{"formula": "TaW4", "sg": "I4/m, No. 87", "xc": "r²SCAN+SOC", "V/N [Å^3/atom]": 16.3}
{"formula": "GeSeTh", "sg": "I4/mmm, No. 139", "xc": "MACE-MPA-0 (machine-learned potential)", "V/N [Å^3/atom]": 24.1}
{"formula": "Ag2KRbSe2", "sg": "P4mm, No. 99", "xc": "PET-MAD-S 1.6 (machine-learned potential)", "V/N [Å^3/atom]": 27.4}
{"formula": "CuGaSTe", "sg": "I2_12_12_1, No. 24", "xc": "PET-OMAD-S (machine-learned potential)", "V/N [Å^3/atom]": 22.3}
{"formula": "AlCNSi", "sg": "P3m1, No. 156", "case": "+1.2% biaxial strain parallel to (0001)", "xc": "DFT (PBEsol)", "V/N [Å^3/atom]": 10.6}
{"formula": "Ge3Ni4Ti", "sg": "Im-3m, No. 229", "xc": "r²SCAN+rVV10", "V/N [Å^3/atom]": 12.4}
{"formula": "Pd2AgZn", "sg": "Fm-3m", "case": "at 4 GPa", "xc": "HSE06 hybrid DFT", "V/N [Å^3/atom]": 14.8}
{"formula": "Ge3Ni2Ru", "sg": "P4/mmm, No. 123", "xc": "DFT (PBEsol)", "V/N [Å^3/atom]": 12.9}